First-principles data

| compound | space group | case | functional | result |
|---|---|---|---|---|
| GeO8Si2Sn | Cmmm | (001) biaxial strain, ε = +1.6% | RPBE+D3 | hole effective mass (harmonic mean over directions) 1.438 m_0 |
| Al6TaTi2 | C222 | - | PBEsol | near-Fermi-level density of states (DOS, window half-width ≈ 0.2 eV) 1.072 states/eV per atom |
| HfO7Sr3Ti | I4mm | - | PBE | cell volume per atom 14.2 Å3/atom |
| HfN2Nb | P-6m2 | +2% [11-20] uniaxial strain, lateral dimensions fixed | PBEsol | wavenumber of the lowest-lying optical phonon at the Brillouin zone centre (negative if imaginary) 130.1 cm-1 |